Calculated properties

thermal ALD of Ru on Ru(10-15) from Ru(Me-amd)2(CO)2, then O3, doses: 10 Pa for 2 s then 100 Pa for 10 s, with 5 s purges, Me-amd: N,N'-dimethylacetamidinate
functional: a mean-field microkinetic model on optB88-vdW//rev-vdW-DF2 (worse than guessing on published processes)
remark: this model missed its lab check; every site acts as a step edge in the model; the precursor already loosens a ligand as it lands; the model has no sink for the precursor's carbon, so any that stays limits growth; saturation is unsure, as dense layers rebuild the surface; self-limited growth; growth that counts as self-limited may still rise with the dose
net Ru growth per cycle (300 °C): 26 atoms/nm²
net Ru growth per cycle (400 °C): 20 atoms/nm²